{"compound": "SrGeN2", "space_group": "P21/c, #14", "system": "(001)-oriented surface, 13.1 Å thick film", "method": "HSE06", "calculated smallest valence-to-conduction band gap at the same k-point [eV]": 2.566}
{"compound": "HgGaTeI", "system": "sheet", "method": "HSE06", "calculated largest E_g near the Fermi energy [eV]": 2.376, "calculated energy gap between occupied and unoccupied states [eV]": 2.376}
{"compound": "Mo3Se3I", "space_group": "R-3", "system": "neutral Mo interstitial, 28-atom cell, from the pure elements", "method": "r²SCAN+SOC", "remark": "doubtful: it includes the strain energy of another functional's geometry", "ΔE_f [eV]": 1.66}
{"compound": "Ag5Al2", "space_group": "I4/mmm", "system": "(110) surface, 4.3 Å film", "method": "HSEsol", "calculated band gap E_g [eV]": 0.00}
{"compound": "ScI3", "system": "sheet", "method": "vdW-DF3-opt1", "calculated largest E_g near the Fermi energy [eV]": 1.976, "calculated energy gap between occupied and unoccupied states [eV]": 1.976}
{"compound": "Cu5Zn2Al", "system": "slab model of the (100) surface, thickness ≈ 7 Å, indexed as {110} in the underlying tetragonal cell", "method": "r2SCAN", "work function Φ [eV]": 4.43}
{"compound": "Pb8Se3Te5", "space_group": "P2/m, #10", "method": "HSE06", "median optical excitation energy [eV]": 2.622}
{"compound": "FeIr2Co4", "space_group": "Amm2, #38", "method": "PBEsol+DMFT", "largest lasting magnetic moment of any d shell in the paramagnetic regime [μB]": 2.203, "largest instantaneous d-electron local moment [μB]": 2.606}